Simulation summary

Compound & Space group & System & Functional & Remark & Result \\
\hline
Ca$_2$GeS$_4$ & Fddd & - & DFT (LDA) & - & harmonic mean of the directional hole effective masses 0.836 m0 \\
ZrP$_2$O$_6$F$_2$ & - & neutral P vacancy defect (VP) in a sheet, supercell size: 33 atoms & r²SCAN+D3(BJ)-ATM & - & total magnetization of the cell 1 μ_B; largest atomic spin magnetic moment 0.389 μ_B \\
In7P3As4 & R3m & neutral In vacancy (site 4 of 7), 42-atom cell & DFT-HSE06 & doubtful: a hybrid seldom loses a moment, so this one has probably kept a false state from its start & calculated HOMO-LUMO gap 0.000 eV; total magnetization of the cell 0.000 μ_B; largest atomic spin magnetic moment 0.432 μ_B \\
MgNi2Si2 & I4/mmm & (100) surface, 11.4 Å film & DFT (LDA) & doubtful: it includes the strain energy of another functional's geometry & surface formation energy 1.61 J/m^2 \\
Sr2Ir4AlGe3 & P-4m2 & - & DFT-HSE06 & - & mean density of states in a window of roughly ±0.4 eV centred on E$_F$ 0.342 states/eV per atom \\
In2Al4N5As & P3m1 & - & DFT-r2SCAN & - & lattice parameter a 3.361 Å; lattice constant c 16.97 Å \\
Sn$_4$GeSi$_9$ & Cm & neutral Sn vacancy defect (VSn) (site 2 of 4), relative to the pure elements, supercell of 42 atoms & DFT-r2SCAN & - & defect formation enthalpy ΔH$_f$ -0.19 eV \\
BaZn2Sb2 & Pnma & (010) surface, 4.5 Å film & DFT-HSE06 & - & calculated minimum direct band gap 1.495 eV \\
Al$_3$BP$_3$Sb & Amm2 & - & TASK & - & calculated largest energy gap near the Fermi level 1.352 eV; calculated HOMO-LUMO gap 1.352 eV \\
Ti3CuGa3 & C2/m & - & PET-OMat-S (machine-learned potential) & - & G$_{Hill}$ 55.59 GPa; Hill-averaged Young's modulus 143.9 GPa; Voigt-Reuss-Hill Poisson ratio ν$_{VRH}$ 0.294; polycrystalline longitudinal sound velocity 5.493 km/s; S-wave velocity of the polycrystalline material 2.967 km/s; elastic-constant Debye temperature T$_D$ 394.3 K \\
Y2Co2In & P4/mbm & - & PET-OMat-S (machine-learned potential) & - & atomic volume 20.0 Å3/atom \\
(001)-oriented Pb$_2$STe surface & C2/m & 14.3 Å slab & DFT-HSE06 & - & calculated energy band gap 0.97 eV \\